{"compound": "NbPtS2Se2", "space_group": "Pm", "system": "sheet, 5 layers", "method": "optB88-vdW", "calculated band-gap energy [eV]": 0.00}